First-principles data

We ran r2SCAN+rVV10//rev-vdW-DF2 on the reaction Ru(CH3)Cp(CO)2(g) + 23/4 NH3(g) → Ru(s) + 23/4 HCN(g) + 2 CO(g) + 37/4 H2(g) + 1/4 CH4(g) (remark: this method missed its lab check, putting depositions too far uphill) and found that its reaction energy from total electronic energies is 14.96 eV, its reaction Gibbs energy at 200 °C with all gaseous species at partial pressures of 1 bar is 5.99 eV, its reaction Gibbs energy at 300 °C with all gaseous species at partial pressures of 1 bar is 4.58 eV and its reaction Gibbs energy at 400 °C with all gaseous species at partial pressures of 1 bar is 3.16 eV.

When the reaction WOCl4(g) + 3 SiH(CH3)3(g) → W(s) + 5/2 SiCl(CH3)3(g) + 1/2 SiCl3CH3(g) + CO(g) + 3 H2(g) is calculated with r2SCAN+rVV10//rev-vdW-DF2 (remark: this method missed its lab check, putting depositions too far uphill), the reaction energy from total electronic energies is -0.02 eV, the reaction Gibbs energy at 200 °C with all gaseous species at partial pressures of 1 bar is -2.07 eV, the reaction Gibbs energy at 300 °C with all gaseous species at partial pressures of 1 bar is -2.42 eV and the reaction Gibbs energy at 400 °C with all gaseous species at partial pressures of 1 bar is -2.78 eV.